Within RPBE on r2SCAN+rVV10 geometries, a shorted thin-film capacitor of wurtzite-structured Al0.86Sc0.14N(0001) with N-terminated TaN(111) as top and bottom electrodes (8 cation layers thick, ordered alloy with minority cations in zigzag chains, rock-salt TaN strained to match the film, abrupt interfaces, single domain) (remark: not checked against measurements; an electrode reconstructed) is found to have a normal component of the electric field within the film (negative if directed against the polarisation) of -0.4 MV/cm.
Within PBEsol in Quantum ESPRESSO on r2SCAN+rVV10 geometries, tetragonal (P4mm) BaTiO3(001) sandwiched between short-circuited Au(001) electrodes (17 cation layers, TiO2-terminated, fcc Au electrodes clamped to the film's in-plane lattice, abrupt interfaces, single-domain state) (remark: not checked against measurements; sensitive to the k-mesh; carriers spilled into the film in r2SCAN+rVV10, so barriers and fields reflect a pinned band edge, not the interface) is found to have a normal component of the electric field within the film (negative if directed against the polarisation) of -0.4 MV/cm.
the short-circuited TiN(111)/Pca2_1-ZrO2(001)/TiN(111) heterostructure with each electrode terminated by its Ti plane (8 cation planes thick, rock-salt TiN strained to fit the film, abrupt single-domain model, polarization counted from cubic fluorite, with 1/2 O removed and 1/2 F added for each outermost cation at its top interface, polarized away from the top interface) was studied in RPBE on r2SCAN+rVV10 geometries (remark: not checked against measurements; a band edge is near the Fermi level in r2SCAN+rVV10, so carriers may spill into the film), where its normal component of the electric field within the film (negative if directed against the polarisation) equals -2.6 MV/cm.
a shorted ferroelectric capacitor of (001)-oriented HfO2 (space group Pca2_1) with LaO-terminated LaNiO3(001) electrodes (8 cation layers thick, cubic perovskite LaNiO3 electrodes strained to the film, abrupt single-domain model, P relative to cubic fluorite) was studied in r2SCAN+rVV10 (remark: not checked against measurements; the electrode is strained by up to 6.6%; an electrode reconstructed), where its normal component of the electric field within the film (negative if directed against the polarisation) equals -1.9 MV/cm.
Within r2SCAN+rVV10, the Pt(111)/wz-AlN(0001)/Pt(111) heterostructure under short-circuit conditions (8 cation planes thick, fcc Pt strained to fit the film, single domain, with 1/3 O added for each outermost cation at its top interface, polarized away from the top interface) (remark: not checked against measurements; an electrode reconstructed; an interface reacted) is found to have a normal component of the electric field within the film (negative if directed against the polarisation) of 0.8 MV/cm.
Within PBEsol on r2SCAN+rVV10 geometries, a short-circuited Ru(0001)/HfO2(001)/Ru(0001) capacitor with a polar Pca2_1 film (single-domain film of 8 cation planes, atomically sharp contacts to hcp ruthenium strained to match it, polarization with respect to the cubic fluorite phase) (remark: not checked against measurements; the electrode is strained by up to 6.4%) is found to have a normal component of the electric field within the film (negative if directed against the polarisation) of 2.7 MV/cm.
Within PBEsol on r2SCAN+rVV10 geometries, the Mo(110)/wz-Al0.67Sc0.33N(0001)/Mo(110) heterostructure under short-circuit conditions (8 cation planes thick, ordered alloy with zigzag chains of the rarer cation, bcc Mo strained to fit the film, single domain, with Ga in place of all the outermost cations at its top interface, polarized away from the top interface) (remark: not checked against measurements; an interface reacted) is found to have a normal component of the electric field within the film (negative if directed against the polarisation) of 4.5 MV/cm.
Within TASK on r2SCAN+rVV10 geometries, tetragonal (P4mm) PbTiO3(001) sandwiched between short-circuited Au(001) electrodes (16 cation planes thick, ending in TiO2 below and PbO above, fcc Au strained to fit the film, abrupt single-domain model, polarized toward the top interface) (remark: not checked against measurements; the electrode is strained by up to 5.7%) is found to have a normal component of the electric field within the film (negative if directed against the polarisation) of -3.3 MV/cm.